Computed values

Task: estimate the PBE0-D3(BJ)/SMD//B3LYP-D4 with no outer waters and a literature proton hydration energy result for the aqueous equilibrium [W(OH)3(H2O)3]⁺ ⇌ [W(OH)4(H2O)2] + H⁺ (remark: the same calculation in ωB97M-V/SMD missed its lab check; the method's mean absolute error on like measurements is 4.1 log units).
Answer: pKa at 25 °C 4.2

Task: estimate the r²SCAN-D4/SMD//B3LYP-D4 with no outer waters and a literature proton hydration energy result for the aqueous equilibrium [La(H2O)9]³⁺ ⇌ [La(OH)(H2O)7]²⁺ + H2O + H⁺ (remark: the same calculation in ωB97M-V/SMD missed its lab check; the method's mean absolute error on like measurements is 4.0 log units).
Answer: pKa at 25 °C 11.4

Task: estimate the ωB97M-V/C-PCM//B3LYP-D4 with no outer waters and a literature proton hydration energy result for the aqueous equilibrium [VO2(H2O)4]⁺ ⇌ [VO(OH)3] + 2 H2O + H⁺ (remark: the same calculation in ωB97M-V/SMD missed its lab check).
Answer: pKa at 25 °C -13.6

Q: What does ωB97M-V/SMD//B3LYP-D4 with 12 explicit outer waters give for the dissociation of aqueous [PbF$_{2}$(H$_{2}$O)] into H⁺ and [PbF$_{2}$(OH)]⁻ (remark: this method missed its lab check; the method's mean absolute error on like measurements is 1.6 log units)?
A: The pKa at 25 °C is 8.0 and the standard Gibbs energy of reaction at 25 °C is 45.7 kJ/mol.

Q: What does ωB97M-V/SMD//B3LYP-D4 with 12 explicit outer waters plus a DLPNO-CCSD(T) correction found without them give for the aqueous equilibrium [MoOF5]⁻ + H2O ⇌ [MoOF5(OH)]²⁻ + H⁺ (remark: the same calculation in ωB97M-V/SMD missed its lab check; the method's mean absolute error on like measurements is 1.9 log units)?
A: The pKa at 25 °C is 9.5.

Q: What does PBE0-D3(BJ)/SMD//B3LYP-D4 with no outer waters and a literature proton hydration energy give for the acid dissociation [ReO$_{2}$(O$_{2}$)(OH)(H$_{2}$O)] ⇌ [ReO$_{3}$(O$_{2}$)]⁻ + H$_{2}$O + H⁺ in aqueous solution (ligand, in any protonation state: peroxide) (remark: the same calculation in ωB97M-V/SMD missed its lab check; the method's mean absolute error on like measurements is 4.1 log units)?
A: The pKa at 25 °C is -8.0.

Q: What does LC-ωPBE-D3(BJ)/SMD//B3LYP-D4 with no outer waters and a literature proton hydration energy give for the aqueous equilibrium [Zr(C2O4)(OH)2(H2O)3] ⇌ [Zr(C2O4)(OH)3(H2O)]⁻ + H2O + H⁺ (ligand, in any protonation state: oxalate) (remark: the same calculation in ωB97M-V/SMD missed its lab check; the method's mean absolute error on like measurements is 4.1 log units)?
A: The pKa at 25 °C is 3.0.

Task: estimate the ωB97M-V/SMD//B3LYP-D4 with 12 explicit outer waters plus a DLPNO-CCSD(T) correction found without them result for the dissociation of aqueous [Au(OH)$_{3}$(H$_{2}$O)] into H⁺ and [Au(OH)$_{4}$]⁻ (remark: the same calculation in ωB97M-V/SMD missed its lab check; the method's mean absolute error on like measurements is 1.9 log units).
Answer: pKa at 25 °C 4.1

Task: estimate the LC-ωPBE-D3(BJ)/SMD//B3LYP-D4 with no outer waters and a literature proton hydration energy result for the reaction [Cr(NH$_{3}$)$_{3}$(H$_{2}$O)$_{3}$]³⁺ ⇌ [Cr(NH$_{3}$)$_{3}$(OH)(H$_{2}$O)$_{2}$]²⁺ + H⁺ in aqueous solution (remark: the same calculation in ωB97M-V/SMD missed its lab check; the method's mean absolute error on like measurements is 4.1 log units).
Answer: pKa at 25 °C 0.6

Task: estimate the PBE0-D3(BJ)/SMD//B3LYP-D4 with 12 explicit outer waters result for the loss of H⁺ from [Hf(OH)$_{5}$(H$_{2}$O)]⁻ to give [Hf(OH)$_{6}$]²⁻ in aqueous solution (remark: the same calculation in ωB97M-V/SMD missed its lab check; the method's mean absolute error on like measurements is 2.2 log units; a structure keeps a stray imaginary mode).
Answer: pKa at 25 °C 8.8

Q: What does ωB97M-V/SMD//B3LYP-D4 with no outer waters and a literature proton hydration energy give for the acid dissociation [Cu(H2O)4]⁺ ⇌ [Cu(OH)(H2O)] + 2 H2O + H⁺ in water (remark: this method missed its lab check; the method's mean absolute error on like measurements is 4.1 log units)?
A: The pKa at 25 °C is 5.5 and the standard Gibbs energy of reaction at 25 °C is 31.3 kJ/mol.

Q: What does r²SCAN-D4/SMD//B3LYP-D4 with 12 explicit outer waters give for the acid dissociation [CeF2(H2O)6]⁺ ⇌ [CeF2(OH)(H2O)3] + 2 H2O + H⁺ in water (remark: the same calculation in ωB97M-V/SMD missed its lab check; the method's mean absolute error on like measurements is 2.6 log units; Ce's f orbital was held fixed, which can move it by several kJ/mol)?
A: The pKa at 25 °C is 12.1.